DFT results

r2SCAN run on Ti5Sb3 [I4/mcm] finished: mass density = 6.72 g/cm^3, cohesive energy per atom = 4.40 eV atom⁻¹, density of states at the Fermi level = 0.922 per eV per atom
r²SCAN+rVV10 run on cubic SrCa7O8 [Fm-3m, No. 225] finished: mass density = 3.66 g/cm^3, formation energy ΔE_cp relative to the most competing phases = 19 meV atom⁻¹, cohesive energy per atom = 5.75 eV atom⁻¹
r2SCAN run on tetragonal Mg3Pt4Zn [P4/mmm, No. 123] finished: mass density = 12.61 g/cm^3, cohesive energy per atom = 4.51 eV atom⁻¹, density of states at the Fermi level = 0.204 per eV per atom
r2SCAN run on tetragonal NaHf4OsBi2 [I4/mcm, No. 140] finished: mass density = 12.50 g/cm^3, formation energy ΔE_cp relative to the most competing phases = 99 meV atom⁻¹, cohesive energy per atom = 5.21 eV atom⁻¹, density of states at the Fermi level = 0.47 per eV per atom
r²SCAN+U run on Sr6Ni4Ga2O17 [C2221], no spin finished: mass density = 5.55 g/cm^3
PBE run on tetragonal BaPtGe3 [I4mm, No. 107] finished: mass density = 8.25 g/cm^3, formation energy ΔE_cp relative to the most competing phases = -93 meV atom⁻¹, cohesive energy per atom = 4.37 eV atom⁻¹, density of states at the Fermi level = 0.32 per eV per atom
r2SCAN run on rhombohedral MgPdF6 [R-3, No. 148] finished: mass density = 4.24 g/cm^3, formation energy ΔE_cp relative to the most competing phases = -69 meV atom⁻¹, cohesive energy per atom = 3.74 eV atom⁻¹; vs measured: density 4.21 g/cm³ (LiSbF6 type, X-ray)
r²SCAN+rVV10 run on orthorhombic Ca3Sb2 [Pnma, No. 62] finished: mass density = 3.80 g/cm^3, formation energy ΔE_cp relative to the most competing phases = 3 meV atom⁻¹, cohesive energy per atom = 3.66 eV atom⁻¹
r²SCAN+U run on cubic K2NiF6 [Fm-3m, No. 225] finished: mass density = 3.21 g/cm^3, formation energy ΔE_cp relative to the most competing phases = -106 meV atom⁻¹
r²SCAN+rVV10 run on cubic CsPaO3 [Pm-3m, No. 221] finished: mass density = 7.94 g/cm^3, formation energy ΔE_cp relative to the most competing phases = -138 meV atom⁻¹, cohesive energy per atom = 6.59 eV atom⁻¹
r2SCAN run on monoclinic PdPtCu [P2/m, No. 10] finished: mass density = 14.40 g/cm^3, formation energy ΔE_cp relative to the most competing phases = 4 meV atom⁻¹, cohesive energy per atom = 4.68 eV atom⁻¹, density of states at the Fermi level = 0.78 per eV per atom
r2SCAN run on Gd2Ni2In [Cmmm] finished: mass density = 8.76 g/cm^3, cohesive energy per atom = 4.43 eV atom⁻¹, density of states at the Fermi level = 0.60 per eV per atom
r2SCAN run on orthorhombic HfPtGe [Pnma, No. 62] finished: mass density = 14.71 g/cm^3, formation energy ΔE_cp relative to the most competing phases = 108 meV atom⁻¹, cohesive energy per atom = 6.27 eV atom⁻¹, density of states at the Fermi level = 0.05 per eV per atom
r2SCAN run on LuCo2Tl [Pmma] finished: mass density = 11.62 g/cm^3, formation energy ΔE_cp relative to the most competing phases = 38 meV atom⁻¹, cohesive energy per atom = 4.11 eV atom⁻¹, density of states at the Fermi level = 0.51 per eV per atom
r2SCAN run on triclinic Bi3Rh3W5O24 [P1, No. 1] finished: mass density = 8.36 g/cm^3, formation energy ΔE_cp relative to the most competing phases = 49 meV atom⁻¹, cohesive energy per atom = 5.53 eV atom⁻¹
r²SCAN+rVV10 run on tetragonal SmAuSb2 [P4/nmm, No. 129] finished: mass density = 9.98 g/cm^3, formation energy ΔE_cp relative to the most competing phases = 43 meV atom⁻¹, density of states at the Fermi level = 0.27 per eV per atom
r²SCAN+rVV10 run on KMgCl3 [Pnma] finished: mass density = 2.41 g/cm^3, formation energy ΔE_cp relative to the most competing phases = -24 meV atom⁻¹, cohesive energy per atom = 3.63 eV atom⁻¹; vs measured: density 2.34 g/cm³ (orthorhombic perovskite, single crystal, direct density measurement)
PBE run on cubic BaHg [Pm-3m, No. 221] finished: mass density = 7.55 g/cm^3, formation energy ΔE_cp relative to the most competing phases = -89 meV atom⁻¹, cohesive energy per atom = 1.58 eV atom⁻¹, density of states at the Fermi level = 0.71 per eV per atom
r2SCAN run on cubic ZrRu3C [Pm-3m, No. 221] finished: mass density = 9.99 g/cm^3, formation energy ΔE_cp relative to the most competing phases = 28 meV atom⁻¹, cohesive energy per atom = 6.80 eV atom⁻¹, density of states at the Fermi level = 0.28 per eV per atom
r2SCAN run on BaAl2O4 [P6322] finished: mass density = 4.07 g/cm^3, formation energy ΔE_cp relative to the most competing phases = -20 meV atom⁻¹, cohesive energy per atom = 6.26 eV atom⁻¹; vs measured: BaAl2O4 (P63): density 3.99 g/cm³
r²SCAN+rVV10 run on tetragonal LiLaSnSb [P4/nmm, No. 129] finished: mass density = 5.97 g/cm^3, formation energy ΔE_cp relative to the most competing phases = 69 meV atom⁻¹, cohesive energy per atom = 3.91 eV atom⁻¹, density of states at the Fermi level = 0.39 per eV per atom
r2SCAN run on trigonal PON [P3_2, No. 145] finished: mass density = 3.02 g/cm^3, formation energy ΔE_cp relative to the most competing phases = 27 meV atom⁻¹, cohesive energy per atom = 4.93 eV atom⁻¹
r2SCAN run on Ni2AsTe2 [P63mc] finished: mass density = 7.29 g/cm^3, formation energy ΔE_cp relative to the most competing phases = 44 meV atom⁻¹, cohesive energy per atom = 3.54 eV atom⁻¹, density of states at the Fermi level = 0.58 per eV per atom
r2SCAN run on monoclinic GeSi9C10 [Cm, No. 8] finished: mass density = 3.53 g/cm^3, formation energy ΔE_cp relative to the most competing phases = 45 meV atom⁻¹, cohesive energy per atom = 6.33 eV atom⁻¹
r2SCAN run on RaAl2Ge2 [P-3m1] finished: mass density = 5.46 g/cm^3, formation energy ΔE_cp relative to the most competing phases = 41 meV atom⁻¹, cohesive energy per atom = 3.68 eV atom⁻¹, density of states at the Fermi level = 0.07 per eV per atom
r2SCAN run on Cs2Pd3Hg4Pb [R-3m], no spin finished: mass density = 8.97 g/cm^3, cohesive energy per atom = 2.11 eV atom⁻¹, density of states at the Fermi level = 0.55 per eV per atom
r2SCAN run on tetragonal KPd5Pb3 [P4/mmm, No. 123] finished: mass density = 9.66 g/cm^3, cohesive energy per atom = 3.62 eV atom⁻¹, density of states at the Fermi level = 0.23 per eV per atom
r2SCAN run on cubic Fe2CoGe [F-43m, No. 216] finished: mass density = 8.78 g/cm^3, formation energy ΔE_cp relative to the most competing phases = 48 meV atom⁻¹, cohesive energy per atom = 4.57 eV atom⁻¹, density of states at the Fermi level = 0.68 per eV per atom
r²SCAN+U run on monoclinic CrVO5 [Cm, No. 8] finished: mass density = 3.34 g/cm^3
r2SCAN run on CaCuSb [P4/nmm] finished: mass density = 5.45 g/cm^3, formation energy ΔE_cp relative to the most competing phases = 56 meV atom⁻¹, cohesive energy per atom = 3.58 eV atom⁻¹, density of states at the Fermi level = 0.09 per eV per atom
r2SCAN run on tetragonal SmNiPdP2 [I-4m2, No. 119] finished: mass density = 8.01 g/cm^3, formation energy ΔE_cp relative to the most competing phases = 66 meV atom⁻¹, density of states at the Fermi level = 0.30 per eV per atom
PBE run on cubic CeIr3 [Pm-3m, No. 221] finished: mass density = 17.52 g/cm^3, formation energy ΔE_cp relative to the most competing phases = 79 meV atom⁻¹, cohesive energy per atom = 7.12 eV atom⁻¹, density of states at the Fermi level = 0.70 per eV per atom